Calculated properties

formula & symmetry & experiment & theory & remark & formation enthalpy [eV atom⁻¹] \\
\hline
Hf3TaN4 & P-6m2 & - & MACE-MPA-0 (machine-learned potential) & - & -1.6 \\
PbSiO4 & #13 & - & LAK & doubtful: it includes the strain energy of another functional's geometry & -1.9 \\
WAlS4 & #65 & - & PBEsol & - & -0.6 \\
HfTi3P4 & Pm-3m & - & PET-OMAD-S (machine-learned potential) & - & -1.2 \\
Zn4S3Se & P3m1 & - & PBEsol & - & -0.8 \\
Mg4ZnCdO6 & #12 & - & LDA & - & -2.3 \\
Ta3Ir5 & #38 & - & r2SCAN & - & -0.6 \\
Ti6Ga2C & #189 & - & MACE-MPA-0 (machine-learned potential) & - & -0.4 \\
Zr2GaN & R3m & - & LDA & doubtful: it includes the strain energy of another functional's geometry & -1.4 \\
Cd2SeTe & P4/nmm & - & LDA & - & -0.3 \\
YScF6 & #225 & - & PBEsol & - & -4.0 \\
bismuth(III) telluride (Bi2Te3) & #62 & Bi2Te3 (R-3m): formation enthalpy = -77.4 kJ/mol, or -0.16 eV/atom (298 K) & rVV10 & - & -0.2 \\
CdHgZnS3 & P3m1 & - & r2SCAN & - & -0.7 \\
Be4CdS5 & #119 & - & r2SCAN & - & -1.1 \\
Cd2Sn2S3Se & #160 & - & HSE06 & - & -0.5 \\
VAuGa2 & #123 & - & PET-OMat-S (machine-learned potential) & - & -0.1 \\
chalcopyrite LiInSe2 & I-42d & - & r2SCAN & - & -1.1 \\
HfTi2 & #189 & - & PBEsol & - & 0.0 \\
ScNi4Cd & #216 & - & HSE06 & - & -0.3 \\
Y2PdAg & #123 & - & PET-OMat-S (machine-learned potential) & - & -0.6 \\
Ag2SnS2Te & Imm2 & - & HSE06 & doubtful: it includes the strain energy of another functional's geometry & -0.3 \\
CaAsS3 & #148 & - & rVV10 & - & -1.0 \\
Zr5VN6 & P-3m1 & - & LDA & not the ground state; doubtful: it includes the strain energy of another functional's geometry & -2.0 \\
SrMnF6 & R-3m & - & HSE06 & - & -3.1 \\
NbIrCo & #194 & - & PET-OMat-S (machine-learned potential) & - & -0.4 \\
AgCuCdGeSeS3 & P1 & - & r2SCAN & - & -0.5 \\
ordered Ta0.5Nb0.5W3 & #65 & - & BLYP & - & -0.1 \\
In2CF2 & #164 & - & revTPSS & - & -0.8 \\
Sr3CaRh6Zn2 & #160 & - & PBEsol & - & -0.3 \\
La2In3Sn & #8 & - & PBEsol & - & -0.6 \\
BaSb2As2O11 & #166 & - & r2SCAN+D3(BJ) & - & -1.7 \\
Mo3W2Ru & P4/mmm & - & TPSS & - & 0.1 \\